Computed values

Task: estimate the transition-state theory on rev-vdW-DF2//r2SCAN+rVV10 result for HfCl4 adsorbed on a full inhibitor layer of tris(dimethylamino)(methyl)silane (bound by SiMe(NMe2)3 + H* → SiC5H15N2* + C2H7N; 1.4 per nm²) on amorphous SiO₂ film surface with an areal OH density of 4.1/nm² (in-plane cell area 1.45 nm², pressure of the gas 10 Pa) (remark: not checked against measurements; one patch of a glass that a learned potential made; the slab has a lower form; with estimated vibrations).
Answer: log10(θ) at adsorption-desorption equilibrium for the intact molecule, 250 °C, reactions ignored -7.6